First-principles data

We ran hybrid DFT (HSE06) on Y5Sc4In4 (space group P-1) and found that its density of states within about 0.4 eV of the Fermi level is 0.677 states/eV per atom. We ran hybrid DFT (HSE06) on Mo3Ru (space group Pm-3n) and found that its density of states within about 0.4 eV of the Fermi level is 0.852 states/eV per atom. We ran DFT (PBEsol) on Ga substituting for Ge (next to 4 Ni, 4 Pd and 1 Ti) in TiPdNi2Ge2 (space group P4mm) (1 in 8) and found that its density of states within about 0.4 eV of the Fermi level is 0.901 states/eV per atom, its net spin moment of the cell is 0.000 μB and its largest spin moment on one atom is 0.000 μB. When HfTiSi (space group P31m) is calculated with SCAN+rVV10, the density of states within about 0.4 eV of the Fermi level is 0.603 states/eV per atom. We ran r2SCAN+rVV10 on a neutral P vacancy defect (VP) (site 2 of 4) in MnCoP6 (space group C2/m) (32 atoms per supercell) and found that its density of states within about 0.4 eV of the Fermi level is 0.263 states/eV per atom, its spin polarisation near the Fermi level is -73.26 %, its net spin moment of the cell is 6.953 μB and its largest spin moment on one atom is 2.808 μB. When Pb substituting for Ti (site 2 of 2) in Ti3In2Se6 (space group C2/m) (1 in 9) is calculated with DFT-LDA, the density of states within about 0.4 eV of the Fermi level is 0.539 states/eV per atom. When LuLi3Ag2 (space group C2/m) is calculated with WC, the density of states within about 0.4 eV of the Fermi level is 0.533 states/eV per atom. We ran DFT (r2SCAN) on Ba2Sr2Zn (space group I4/mmm) and found that its density of states within about 0.4 eV of the Fermi level is 1.097 states/eV per atom. When Ru2CoNi2Al5 (space group P4mm) is calculated with OFR2, the density of states within about 0.4 eV of the Fermi level is 0.431 states/eV per atom. We ran DFT (PBEsol) on a Co substitutional on Ni (CoNi) in UNi4Zn (space group F-43m) (site fraction 1/16) and found that its density of states within about 0.4 eV of the Fermi level is 1.296 states/eV per atom. We ran DFT (PBEsol) on a neutral Mn-on-Rh antisite (MnRh) in HfMnIrRh (space group F-43m) (32 atoms per supercell) and found that its density of states within about 0.4 eV of the Fermi level is 0.515 states/eV per atom, its spin polarisation near the Fermi level is 26.95 %, its net spin moment of the cell is 38.17 μB and its largest spin moment on one atom is 3.857 μB. We ran WC on Sc substituting for Ta (site 1 of 2) in Ta3NbW4 (space group Pmmm) (16.7% Sc) and found that its density of states within about 0.4 eV of the Fermi level is 0.890 states/eV per atom. When a Zr substitutional on Au (ZrAu) in β-Ti3Au (space group Pm-3n) (Zr doping level: 25%) is calculated with TASK, the density of states within about 0.4 eV of the Fermi level is 1.108 states/eV per atom. We ran DFT-LDA on Y2Cu2GeSn (space group P3m1) (remark: doubtful) and found that its density of states within about 0.4 eV of the Fermi level is 0.213 states/eV per atom. When a neutral Sc interstitial in Sc3ZnAl3Ge2 (space group P31m) (27-atom cell) is calculated with DFT (PBEsol), the density of states within about 0.4 eV of the Fermi level is 0.542 states/eV per atom. When MoP (space group P3m1) is calculated with hybrid DFT (HSE06), the density of states within about 0.4 eV of the Fermi level is 0.335 states/eV per atom. When Sn6CuAg5 (space group R-3) is calculated with DFT (PBEsol), the density of states within about 0.4 eV of the Fermi level is 0.370 states/eV per atom, the shear modulus (Hill average) is 24.77 GPa, the Young's modulus (Hill average) is 67.10 GPa, the highest zone-centre vibration of the computed cell is 193.7 cm⁻¹, the Poisson's ratio (Hill average) is 0.355 and the longitudinal speed of sound in a polycrystal is 3.630 km/s. When Sr2PtNiO6 (space group R-3) is calculated with DFT (PBEsol), the density of states within about 0.4 eV of the Fermi level is 0.677 states/eV per atom. We ran revTPSS on SnGe11 (space group C222) and found that its density of states within about 0.4 eV of the Fermi level is 0.051 states/eV per atom. We ran DFT (r2SCAN) on an In substitutional on Pd (InPd) in PtPd3Al3Ge (space group R3) (site fraction 1/12) and found that its density of states within about 0.4 eV of the Fermi level is 0.293 states/eV per atom. We ran hybrid DFT (HSE06) on S substituting for N (site 4 of 4) in In5N4P (space group Cm) (1 in 12) and found that its density of states within about 0.4 eV of the Fermi level is 0.063 states/eV per atom. When a neutral Al vacancy defect (VAl) in YPd3Al2 (space group P63/mmc) (36 atoms per supercell) is calculated with DFT (PBEsol), the density of states within about 0.4 eV of the Fermi level is 0.452 states/eV per atom. When Se substituting for S (site 1 of 4) in ZrTaMo2S8 (space group P-6m2) (1 in 32) is calculated with GFN1-xTB (tight binding) (remark: doubtful: it relaxed to a cell whose proportions differ from the given one's by over 8%), the density of states within about 0.4 eV of the Fermi level is 0.296 states/eV per atom. We ran HSE12s on Sc substituting for Mo in Mo (space group Im-3m) (1 in 32) (remark: doubtful) and found that its density of states within about 0.4 eV of the Fermi level is 0.433 states/eV per atom.